| Crystal | System | Functional | Remark | Local s spin magnetization inside the PAW sphere [electrons] | Atomic p spin population (PAW sphere) [electrons] | on-site d spin population (PAW sphere) [electrons] |
|---|---|---|---|---|---|---|
| InGaZnO₄ (amorphous, low density, 5.24 g/cm³) | Ga atom (neighbours O at 1.81, 1.82, 1.87 and 1.92 Å; nearest metal Zn at 2.88 Å; 4.72 Å from the defect) at an O vacancy (charge +1; the missing O was bonded to 1 In, 1 Ga and 1 Zn; nearest metals In at 2.3 Å, Zn at 2.6 Å, Zn at 2.8 Å, Ga at 2.9 Å and In at 3.1 Å) | HSE06 on r²SCAN geometries | a learned potential made the glass; it may ionize in a larger cell; this form is never the stable one in HSE06 | 0.004 | 0.004 | 0.001 |